Simulation summary

Calculations on tetragonal (P42/nmc) HfO2 with Ca on 6.25% of the cation sites and Mo on 6.25% of the cation sites (stress-free, one quasi-random Hf28Ca2Mo2O64 cell) with DFT-LDA (remark: not checked against measurements; the tetragonal cell is distorted, and is tetragonal only on average; the cell is held, and may deform if free) yield an orientationally averaged ε$_∞$ of 5.32.
Calculations on the reaction Ru(tmm)(CO)3* → Ru(CO)3* + tmm* on Ru/Si-terminated CsCl-type RuSi(110) (tmm: trimethylenemethane) with rev-vdW-DF2 (remark: this method missed its lab check; the saddle is mainly another motion than the bond's breaking) yield an activation energy (E$_a$) relative to the adsorbed reactant state of 1.46 eV and a transition-state energy relative to the gas-phase reactant of 0.98 eV.
Calculations on an O atom (neighbours Zn at 1.97 Å (which has 4 O), Zn at 2.04 Å (4 O), In at 2.09 Å (5 O), In at 2.18 Å (6 O); 2.69 Å from the defect) at an O vacancy holding one H (charge +1; as H on metal; the missing O was bonded to 2 In and 1 Zn; nearest metals In at 2.0 Å, Zn at 2.1 Å, In at 2.2 Å, In at 3.1 Å and Zn at 3.7 Å) in amorphous In-Zn mixed oxide with a molar In-to-Zn ratio of 1:1 with r²SCAN (remark: not checked against measurements; a learned potential made the glass; without the cell's charged background, about 0.2 eV higher per unit of positive charge; with the core hole its sign may differ) yield an initial-state O 1s core-level binding energy shift relative to the O average in the defect-free film of -0.19 eV and an O 1s BE shift (initial state only, same atom, defective minus pristine) of 0.26 eV.
With scalar-relativistic r²SCAN, we obtain for the Ag + Re system (two neutral atoms in free space) (lowest-energy state found, zero impact parameter, as a function of c.m. collision energy) (remark: not checked against measurements; lacks spin-orbit coupling, which matters here) a distance of closest approach at 1 eV of 2.065 angstrom, a distance of closest approach at 3 eV of 1.941 angstrom, a distance of closest approach at 10 eV of 1.727 angstrom, a distance of closest approach at 30 eV of 1.478 angstrom and a distance of closest approach at 100 eV of 1.202 angstrom.